Formula & Space group & System & Method & Remark & Result \\
\hline
Nb5WCo4 & P4/mmm & -0.75% uniaxial strain along [001] & HSE06 hybrid DFT & - & computed E$_g$ 0.00 eV \\
Rh$_7$Cd & Fm-3m, No. 225 & - & PET-OMat-S (machine-learned potential) & - & E$_{form}$ 0.06 eV atom⁻¹ \\
Hf2Zr2Al3 & P6/mmm & +1% biaxial strain in the (0001) plane & N12-SX & - & computed E$_g$ 0.00 eV \\
MnNi$_6$In & P4/mmm, No. 123 & - & SevenNet-l3i5 (machine-learned potential) & - & E$_{form}$ -0.09 eV atom⁻¹ \\
C$_{10}$H$_4$Cl$_2$N$_4$S$_4$ & P2$_1$/c, No. 14 & - & DFT-LDA & doubtful: it includes the strain energy of another functional's geometry & E$_{form}$ 0.07 eV atom⁻¹ \\
AgCuAl$_2$S$_4$ & I-42m, No. 121 & - & LAK & - & computed lowest direct bandgap 2.180 eV \\
Rb$_2$CaMgAs$_2$ & P-4m2, No. 115 & - & DD-RSH-CAM & - & computed E$_g$ 2.00 eV \\
Ga5Te6 & C2/m & - & MACE-MPA-0 (machine-learned potential) & - & lowest ω$_{opt}$(Γ) (< 0 if imaginary) 18.86 cm^-1 \\
Ge$_2$Si & I4/mcm, No. 140 & - & SG4 & - & E$_{form}$ 0.24 eV atom⁻¹ \\
AgCu & R-3m, No. 166 & -1.5% uniaxial strain parallel to [0001] & r²SCAN+rVV10 & - & computed E$_g$ 0.00 eV \\
NbSe$_2$Cl$_2$ & - & 2D sheet, uniaxially strained in-plane by +2%, normal to a shortest lattice vector, remaining dimensions unchanged & DFT (PBEsol) & - & electron effective mass m* 1.73 m₀ \\
Zr2FeCo & P4/mmm & - & EAM (force field) & - & V/N 15.8 Å³ per atom \\
MgPb$_3$Se$_3$Te & Pmm2, No. 25 & - & r2SCAN meta-GGA & - & E$_{form}$ -0.75 eV atom⁻¹ \\
Ta2GaCl6 & C2/m & -0.5% biaxial strain in the (001) plane & DFT-LDA & - & average DOS within approximately ±0.2 eV of the Fermi level 0.186 states/eV per atom \\
Mn$_2$RuGaN & P4/mmm, No. 123 & - & r2SCAN meta-GGA & - & density 7.866 g/cm^3; average nearest-neighbor distance 2.135 Å; lattice constant a 3.918 Å; cell length c 4.053 Å; ⟨d⟩ from the Ru site to its 2 NNs 2.026 Å \\
NbPtPb & P-62m, No. 189 & - & PET-OMAD-S (machine-learned potential) & - & lowest ω$_{opt}$(Γ) (< 0 if imaginary) -44.03 cm^-1 \\
Nb$_3$Ru$_4$Ni & I4/mmm, No. 139 & - & PET-OMat-S (machine-learned potential) & - & E$_{form}$ -0.15 eV atom⁻¹ \\
VNi & P4/mmm & - & MACE-MPA-0 (machine-learned potential) & - & E$_{form}$ -0.17 eV atom⁻¹ \\
V3GaC & Cmcm & at 3 GPa & r2SCAN meta-GGA & - & reflectance at 589 nm 52.41 %; real part of the complex refractive index at 589 nm 3.406; optical constant k at λ = 589 nm 3.036; real part of the complex refractive index at 193 nm 1.937; optical constant k at λ = 193 nm 2.353 \\
CSe$_2$ & Pa-3, No. 205 & - & rVV10 & - & V/N 29.0 Å³ per atom \\
FePtO3 & Cmmm & - & PBEsol+SOC & - & net magnetization 0.60 μ_B/atom \\
VWAs$_2$ & Pmc2$_1$, No. 26 & - & DFT (PBEsol) & - & elastic Debye temperature θ$_D$ 406.7 K \\
NiCu$_4$Ag$_2$In$_2$ & C2/m, No. 12 & - & r2SCAN meta-GGA & - & V/N 14.7 Å³ per atom \\
TiAl$_2$ & I4$_1$/amd, No. 141 & external pressure of 5 GPa & DFT (PBEsol) & - & average DOS within approximately ±0.4 eV of the Fermi level 0.431 states/eV per atom \\
Co$_3$CuAl$_4$ & P3m1, No. 156 & at the lattice parameters of Co$_3$CuIn$_4$ & r²SCAN+rVV10 & doubtful: a control may not isolate what it is meant to, or may not be quite as described & average DOS within approximately ±0.2 eV of the Fermi level 0.543 states/eV per atom; electron spin polarization in an energy window around E$_F$ -45.92 %; largest local spin magnetic moment μ$_{spin}$ 1.945 μ_B \\
Zr$_2$SSe$_3$ & P-1, No. 2 & - & rev-vdW-DF2 & - & V/N 25.3 Å³ per atom \\
Na$_2$MgSnS$_4$ & I-42m, No. 121 & - & PET-MAD-S 1.6+D3(BJ) (machine-learned potential) & - & C$_{44}$ 9.31 GPa; Poisson's ratio ν$_H$ in the Hill approximation 0.309; speed of sound (longitudinal, polycrystalline) 4.236 km/s; S-wave velocity of the polycrystalline material 2.227 km/s; elastic Debye temperature θ$_D$ 268.8 K \\
VReSe$_3$Te & Pm, No. 6 & (001) plane strained biaxially by -1% & rev-vdW-DF2 & - & average DOS within approximately ±0.2 eV of the Fermi level 0.404 states/eV per atom; strain energy 2.022 meV atom⁻¹; average in-plane stress (tensile positive) -1.599 GPa \\
Pr$_2$MnIr$_2$ & C2/m, No. 12 & - & PBEsol+DMFT & - & maximum PM-phase persistent d-shell moment 3.504 μ_B; largest instantaneous d-shell magnetic moment 3.672 μ_B \\
CaV2O2F8 & C2/m & at 1 GPa & HSE06 hybrid DFT & - & computed E$_g$ 4.97 eV \\
Zr5In2Sn & I4/mmm & - & PET-OMat-S (machine-learned potential) & - & V/N 22.3 Å³ per atom \\
Cs$_2$CdZnF$_6$ & Fm-3m, No. 225 & - & PET-MAD-S 1.6 (machine-learned potential) & without LO-TO splitting & top zone-centre optical mode 455 cm^-1 \\